At the HSE06 hybrid DFT level, O_N-C_N in wurtzite AlN (charge +1, spin 1/2, about C1 symmetry, nucleus: N with 4 Al at 1.89 to 1.91 Å, 3.0 Å from the atom with the most spin) shows an isotropic part of the nitrogen-14 hyperfine tensor of 7.39 MHz, a nitrogen-14 anisotropic hyperfine parameter (A∥ − a)/2 of 3.55 MHz, a CQ(¹⁴N) of 0.40 MHz, a η of 0.27, an integrated spin magnetization in the atom's Voronoi volume of 0.065 electrons and a s-projected spin magnetization within the atom's PAW sphere of 0.003 electrons.